{"compound": "GaAlBAs3", "space_group": "P3m1", "system": "(11-20)-oriented surface, 5.8 Å thick film", "method": "DFT-PBE", "surface energy [J/m²]": 0.44}
{"compound": "HfZrO4", "space_group": "Pmmn", "system": "(0 1 0)-oriented surface, 5.4 Å thick film", "method": "DFT-PBE", "surface energy [J/m²]": 1.65}
{"compound": "Ba2CuO3", "space_group": "Immm", "system": "(0 0 1)-oriented surface, 6.5 Å thick film", "method": "PBE+D3(BJ)", "remark": "doubtful: it includes the strain energy of another functional's geometry", "surface energy [J/m²]": 0.60}
{"compound": "ZrSiO4", "space_group": "F-43m", "system": "(1 1 0)-oriented surface, 8.8 Å thick film", "method": "SevenNet-l3i5 (machine-learned potential)", "surface energy [J/m²]": 1.34}
{"compound": "RuCoAl4", "space_group": "R-3m", "system": "(11-20)-oriented surface, 8.1 Å thick film", "method": "PET-OMat-S (machine-learned potential)", "surface energy [J/m²]": 1.42}
{"compound": "CdSnAs2", "space_group": "R-3m", "system": "(11-20)-oriented surface, 4.0 Å thick film", "method": "DFT-PBEsol", "surface energy [J/m²]": 0.40}
{"compound": "CsCl-type PdIn", "system": "(1 1 0)-oriented surface, 9.2 Å thick film", "method": "DFT-PBEsol", "surface energy [J/m²]": 0.93}
{"compound": "ZrBeSi", "space_group": "P63/mmc", "system": "(11-20) surface, 3.7 Å film", "method": "revTPSS", "remark": "doubtful: it includes the strain energy of another functional's geometry", "surface energy [J/m²]": 2.47}
{"compound": "HfSiC2", "space_group": "R3m", "system": "(11-20)-oriented surface, 9.9 Å thick film", "method": "DFT-PBE", "surface energy [J/m²]": 1.35}
{"compound": "TiNi2AuZn2", "space_group": "P4mm", "system": "(1 1 0)-oriented surface, 8.4 Å thick film", "method": "DFT-PBE", "surface energy [J/m²]": 1.30}
{"compound": "trigonal Te", "space_group": "P3221", "system": "(10-11) surface, 14.8 Å film", "method": "DFT-PBE", "remark": "doubtful: it includes the strain energy of another functional's geometry", "surface energy [J/m²]": 0.25}
{"compound": "α-GeTe", "space_group": "R3m", "system": "(11-20)-oriented surface, 4.2 Å thick film", "method": "DFT-PBEsol", "surface energy [J/m²]": 0.28}